Compound; Space group; Theory; Mean Bader charge (Sc) [e]; Mean Bader charge (Sb) [e]; Mean Bader charge (Se) [e]; Mean Bader charge (S) [e]
Sc6SbSe2S3; C2/m; DFT-r2SCAN; 1.60; -1.58; -1.44; -1.71